Calculated properties

Calculations on the In-Sn compound InSn (P4/mmm, tetragonal) (-2% uniaxial strain along [100]) with optPBE-vdW (remark: doubtful: the k-mesh, or the interpolation on it, may be too coarse) yield a strain energy E_s of 2.377 meV atom⁻¹ and a uniaxial stress (tension positive) of -1.331 GPa.
With r2SCAN meta-GGA, we obtain for HfNb2N (P4/nmm) (+3% biaxial strain in the (001) plane) a strain energy E_s of 22.67 meV atom⁻¹ and a mean biaxial stress (tension positive) of 7.522 GPa.
Calculations on ordered Sn0.6Si0.3Ge0.1 (R3m, rhombohedral) (-1% uniaxial strain along [11-20]) with r2SCANh yield a strain energy E_s of 0.991 meV atom⁻¹ and a uniaxial stress (tension positive) of -1.087 GPa.
Calculations on ordered Ga0.5Al0.5As (P3m1, trigonal) (+1.5% biaxial strain in the (0001) plane) with r2SCAN meta-GGA yield a strain energy E_s of 5.326 meV atom⁻¹ and a mean biaxial stress (tension positive) of 2.486 GPa.
Calculations on tetragonal yttrium oxyfluoride (+4.5% shear strain between [110] and [001]) with DFT-LDA yield a strain energy E_s of 3.515 meV atom⁻¹ and a stress in shear of 1.962 GPa.
With SG4, we obtain for aluminum phosphide (P42/mnm, tetragonal) (-3% biaxial strain in the (100) plane) a strain energy E_s of 8.344 meV atom⁻¹ and a mean biaxial stress (tension positive) of -2.080 GPa.
Calculations on In4GaP2Sb3 (R3m, rhombohedral) (+2% biaxial strain in the (0001) plane, other dimensions held) with DFT (PBEsol) yield a strain energy E_s of 8.637 meV atom⁻¹ and a mean biaxial stress (tension positive) of 2.235 GPa.
Calculations on tetragonal scheelite bismuth vanadate (+2% biaxial strain in the (001) plane) with MACE-MPA-0 (machine-learned potential) yield a strain energy E_s of 6.312 meV atom⁻¹ and a mean biaxial stress (tension positive) of 3.694 GPa.
Calculations on ordered In0.8Al0.2N (Imm2, orthorhombic) (-1.2% uniaxial strain along [010]) with SevenNet-l3i5 (machine-learned potential) yield a strain energy E_s of 1.036 meV atom⁻¹ and a uniaxial stress (tension positive) of -1.859 GPa.
With GFN1-xTB (tight binding), we obtain for ordered Ge0.5Si0.5C (P-4m2, tetragonal) (+2.4% biaxial strain in the (001) plane) a strain energy E_s of 13.02 meV atom⁻¹ and a mean biaxial stress (tension positive) of 7.220 GPa.
Calculations on Ga2AlNP2 (P3m1, trigonal) (+3% biaxial strain in the (0001) plane) with PBEsol+D3 yield a strain energy E_s of 18.21 meV atom⁻¹ and a mean biaxial stress (tension positive) of 5.433 GPa.
With PET-MAD-S 1.6+D3(BJ) (machine-learned potential), we obtain for the francium cadmium hydride Fr2CdH4 (I4/mmm, tetragonal) (+3.6% shear strain between [001] and [110]) (remark: doubtful: it relaxed to a cell whose proportions differ from the given one's by over 8%) a strain energy E_s of 3.121 meV atom⁻¹ and a stress in shear of 0.634 GPa.
Calculations on Ba2ZnTe2F2 (P-4m2) (+2.25% shear strain between [001] and [100]) with SevenNet-0 (machine-learned potential) yield a strain energy E_s of 0.867 meV atom⁻¹ and a stress in shear of 0.450 GPa.
Calculations on Mg2Cd3S4Se (R3m) (+1.5% biaxial strain in the (10-10) plane) with r2SCAN meta-GGA yield a strain energy E_s of 2.840 meV atom⁻¹ and a mean biaxial stress (tension positive) of 1.214 GPa.
With DFT (PBEsol), we obtain for wurtzite-derived Zn3MoN4 (-2% biaxial strain in the (001) plane) a strain energy E_s of 8.569 meV atom⁻¹ and a mean biaxial stress (tension positive) of -5.832 GPa.
Calculations on δ′-dititanium nitride (-2% biaxial strain in the (100) plane) with GFN1-xTB (tight binding) yield a strain energy E_s of 4.640 meV atom⁻¹ and a mean biaxial stress (tension positive) of -3.598 GPa.